Calculated properties

According to transition-state theory on rev-vdW-DF2//r2SCAN+rVV10 (no better than guessing on published processes), the initial uptake of SiH4 with no inhibitor on bare Si(100), with buckled dimers (p(2×2)) versus methylated amorphous SiO2 (a model of SiOCH), with 2.8 Si-CH3 and 1.4 OH per nm² (partial pressure of the precursor: 10 Pa) (remark: this method missed its lab check on sticking probabilities; first steps on ideal surfaces, not a film's selectivity; one patch of a glass that a learned potential made; the limits are for a further step that takes 1 s or no time; the slab may have a lower form; this approach missed its lab check on selectivity) has a lower limit of log₁₀[r_uptake(bare Si)/r_uptake(SiOCH)] at 600 °C of 6.1 and an upper limit on the base-10 logarithm of the ratio of precursor uptake rates on bare silicon versus SiOCH at 600 °C of 7.6.